Computed values

Q: What does r²SCAN give for Al2S2Se (I41md)?
A: The static dielectric constant is 6.5.

Task: estimate the PBEsol result for tetragonal LiYS2 (I4_1/amd, No. 141).
Answer: static dielectric constant 20.3

Task: estimate the PBEsol result for SrCa3S4 (P4/mmm).
Answer: static dielectric constant 12.3

Task: estimate the PBEsol result for monoclinic Mg2Zn2SeTe3 (Cm, No. 8) (constrained to the Mg2Zn2STe3 lattice).
Answer: static dielectric constant 9.3